DFT results

Q: What does SevenNet-0 (machine-learned potential) give for a neutral Ba interstitial in BaPbHf2O6 [Amm2] (30-atom cell, from the pure elements) (remark: doubtful)?
A: The ΔE_f is 1.71 eV.